DD-PBE0 on HSE06 geometries predicts that the vacancy–tungsten complex (VIn–WIn) in IGZO [P2/m, no. 10] (Ga and Zn ordered in rows, charge +1, spin 1/2, on the In site with 6 O at a mean 2.19 Å and the In site with 6 O at a mean 2.19 Å, about C1 symmetry, nucleus: In with 6 O at 2.13 to 2.24 Å, 5.06 Å from the atom with the most spin) has a NQCC of ¹¹⁵In of 161 MHz and an atomic spin population (Voronoi partitioning) of 0.000 electrons.
r2SCAN on HSE06 geometries gives a gallium-for-indium substitution (GaIn) in bixbyite indium(III) oxide (charge +1, spin 1/2, on the In site with 6 O at a mean 2.18 Å, about C1 symmetry, nucleus: In with 6 O at 2.11 to 2.34 Å, 2.34 Å from the atom with the most spin) a NQCC of ¹¹⁵In of 180 MHz and an atomic spin population (Voronoi partitioning) of -0.004 electrons.